r²SCAN predicts that Ni3Au2Sn2 in R-3m has a density of states at the Fermi level of 0.45 per eV per atom. r²SCAN gives Ba4AuZn2 in Cmcm a density of states at the Fermi level of 0.89 per eV per atom. r²SCAN predicts that PdAu2Zn in P4/mmm has a density of states at the Fermi level of 0.17 per eV per atom. r²SCAN predicts that Sc6As2SeS3 in No. 12 has a density of states at the Fermi level of 0.42 per eV per atom. r²SCAN gives Sc6WBi2 in No. 189 a density of states at the Fermi level of 0.34 per eV per atom. r²SCAN predicts that NbGa2 in No. 141 has a density of states at the Fermi level of 0.34 per eV per atom. r²SCAN predicts that Ca5GaGe2 in I4/mcm has a density of states at the Fermi level of 0.41 per eV per atom. r²SCAN gives TiZn2Al in No. 123 a density of states at the Fermi level of 0.35 per eV per atom. r²SCAN predicts that LaFeNi in No. 74 has a density of states at the Fermi level of 0.76 per eV per atom. r²SCAN predicts that Mg16RhAl12 in No. 160 has a density of states at the Fermi level of 0.35 per eV per atom. r²SCAN predicts that Ti3Ir2Ga3 in No. 189 has a density of states at the Fermi level of 0.27 per eV per atom. r²SCAN gives YNi2CuGa4 in No. 166 a density of states at the Fermi level of 0.43 per eV per atom.